First-principles data

PBEsol+D3 predicts that SrRb₂F₂I₂ (#139) has a me* of 0.33 m_0.